Computed values

Q: What does revTPSS give for BiSbIn$_6$S$_{12}$ in Pm (remark: doubtful: it includes the strain energy of another functional's geometry)?
A: The alloy formation enthalpy from the P21/m parent compounds BiIn$_3$S$_6$ and SbIn$_3$S$_6$ is -0.317 meV/atom.